When the transition state of the gas-phase protolysis SiH2I2 + CH3SH → SiHI2SCH3 + H2 (singlet path) is calculated with ωB97X-D3(BJ), the hydrogen–hydrogen separation in the developing bond is 1.18 angstrom and the Mayer bond order (MBO) of the H–H bond being formed is 0.26.
When an N atom (bonded to 1 Al at 1.82 Å and 2 Ga at 1.85 to 1.87 Å; 3.6 Å from the defect's centre; 0.9 Å into the Al0.25Ga0.75N from the interface at the N face (000-1) of Al0.25Ga0.75N) at an N vacancy (charge +1; 2.3 Å into the amorphous Si3N4 from the interface at the N face (000-1) of Al0.25Ga0.75N) in a stack of Si₃N₄/Al₀.₂₅Ga₀.₇₅N (polar faces) is calculated with r²SCAN ΔSCF on HSE06 geometries (remark: atoms' shifts narrowly missed their lab check; one small model of the interface; includes a wider rearrangement of the stack; a bond of the stack has broken; a lower structure may be missing), the N 1s core-level shift (CLS) from the mean binding energy inside the Al₀.₂₅Ga₀.₇₅N in the absence of the defect is -1.31 eV.
We ran transition-state theory on rev-vdW-DF2 with r²SCAN+rVV10's prefactor on Al (isolated adatom) on HfO₂ (monoclinic, bare (1̄11) face) (remark: the same calculation in r2SCAN+rVV10 missed its lab check on barriers) and found that its surface-diffusion hop rate per path, lowest-barrier direction, 25 °C is 0.50 s⁻¹, its surface-diffusion hop rate per path, lowest-barrier direction, 100 °C is 240 s⁻¹, its surface-diffusion hop rate per path, lowest-barrier direction, 250 °C is 270000 s⁻¹ and its surface-diffusion hop rate per path, lowest-barrier direction, 400 °C is 1.4e+07 s⁻¹.
We ran DFT (r2SCAN) on an O atom (bonded to 1 In and 2 Ga; 2.69 Å from the defect) (the higher in coupling of 2 such) at an O vacancy holding one H (charge +1; as H on metal; the missing O was bonded to 3 Ga; nearest metals Ga at 1.9 Å, Ga at 2.3 Å, Ga at 2.7 Å, Ga at 2.9 Å and Ga at 2.9 Å) in indium gallium oxide (amorphous, 1 In per 2 Ga) (remark: such values missed their lab check; a learned potential made the glass) and found that its ¹⁷O C_Q is 4.31 MHz and its asymmetry parameter of the nuclear quadrupole interaction is 0.34.
We ran hybrid DFT (HSE06) on the F-decorated V_O near the interface of SiO₂ on the polar faces of 4H-polytype SiC (5.0 Å into a-SiO₂ from interface 1, SiO₂/4H-SiC(0001) (Si face)) (remark: one site in one model; not checked against measurements) and found that its energy required to remove the F atom to a free neutral atom at fixed defect charge +1 is 7.47 eV, its energy required to remove the F atom to a free neutral atom at fixed defect charge 0 is 4.48 eV, its BE vs. free F atom (EF at 4H-SiC VB edge, positive = bound) is 6.84 eV, its Eb vs. free F atom (EF = Ev + Eg/2 in 4H-SiC, > 0 if bound) is 5.28 eV and its binding energy relative to an isolated F atom with the Fermi level at the conduction band minimum of 4H-SiC (positive = bound) is 4.51 eV.
We ran r²SCAN+rVV10//rev-vdW-DF2 on the conversion of Ru(chd)(CO)₃* to co-adsorbed Ru(cyclo[CH₂CHCHCHCHCH])(CO)₃* and H* on Ru(101̄5) covered beforehand with 5.9 CO per nm² (1.69 nm² cell, chd: 1,3-cyclohexadiene) (remark: the same calculation in rev-vdW-DF2 missed its lab check on clean surfaces' barriers; the barrier may be far too high, as the path may not begin at the reactant's lowest pose; any barrier to entering the layer is left out) and found that its TS energy vs. gas-phase reactant is -2.84 eV.
When a Ga atom (with a share of the trapped electrons; neighbours O at 1.86, 1.86 and 1.95 Å; nearest metal In at 2.59 Å; 3.9 Å from the defect) at interstitial H (charge -1; as a hydroxyl; nearest metals Ga at 2.5 Å, Zn at 2.5 Å, Ga at 2.5 Å, Ga at 2.5 Å and Ga at 2.7 Å) in amorphous InGaZnO_x (In/Ga/Zn molar ratio 1/4/1) is calculated with DFT (r2SCAN) (remark: a learned potential made the glass; metals trap two of the electrons, and in HSE06 such forms are almost never as stable as charge +1; includes a lasting rearrangement of the glass), the Δns in the atomic sphere relative to the same atom without the defect is 0.10.
We ran DFT (PBEsol) on the band of the N-C stretch of CH2 bonded to C and N (mixed with the C-C stretch of CH3 bonded to C; rock of CH3 bonded to C; the lower in wavenumber of 2 such; one mode per cell) at the reacting site after the step N-H* + Hf(NEtMe)4 → N-Hf(NEtMe)3* + HNEtMe on (0001) face of beta-Si₃N₄ carrying 6.0 NH₂ sites and 6.0 NH sites per nm² (A_cell = 1.5 nm²) (remark: the product may have lower forms) and found that its average length of the stretching bonds is 1.448 angstrom.
We ran ωB97X-D3(BJ) on the gas-phase ligand exchange MoF6 + GeH4 → MoHF5 + GeH3F and found that its interatomic distance R(Mo-H) of the newly created bond in the first product is 1.65 angstrom, its Mo-H Mayer BO (bond formed, product 1) is 0.92, its Hirshfeld partial charge on the Mo atom of the first product is 1.06 e, its Ge-F distance (new bond, second product) is 1.75 angstrom, its Mayer bond order of the second product's new germanium–fluorine bond is 0.92 and its q_Hirshfeld(Ge) in product 2 is 0.41 e.
When F on O's site next to Zr on La's site in hexagonal La2O3 in P-3m1 (charge -1, spin 1/2, on the O site with 6 La at a mean 2.73 Å, about C1 symmetry, nucleus: O with 4 La at 2.31 to 2.38 Å, 2.38 Å from the atom with the most spin) is calculated with DD-PBE0 on HSE06 geometries (remark: the cell is far too small for this state), the ¹⁷O Fermi contact term is -2.09 MHz, the electron–nuclear dipolar coupling constant T for ¹⁷O (A∥ = A_iso + 2T) is -3.76 MHz, the ¹⁷O NQCC is 0.91 MHz and the net unpaired spin inside the atomic Voronoi polyhedron is 0.073 electrons.
We ran PBEsol on HSE06 geometries on Si on Zr's site next to interstitial O in monoclinic ZrO2 in P21/c (charge +1, spin 1/2, about C1 symmetry, nucleus: Zr with 8 O at 2.04 to 2.71 Å, 2.71 Å from the atom with the most spin) and found that its CQ(⁹¹Zr) is -57.2 MHz and its net unpaired spin inside the atomic Voronoi polyhedron is 0.000 electrons.
We ran DFT (LDA) on Sc-substituted perovskite SrZrO₃ (1 Sc_Zr + 1 H_i per 8 f.u.) (lowest-energy configuration found, zero stress, space group P1, pseudocubic axes a ≤ b ≤ c, single-domain response at 0 K and constant strain) (remark: the same calculation in r2SCAN+rVV10 missed its lab check; the cell is polar, so this may be a frozen ferroelectric's response) and found that its minimum eigenvalue of the total (electronic + ionic) dielectric tensor is 27.0, its principal static dielectric constant ε2 (ε1 ≤ ε2 ≤ ε3) is 29.5 and its largest eigenvalue of the static dielectric tensor is 34.7.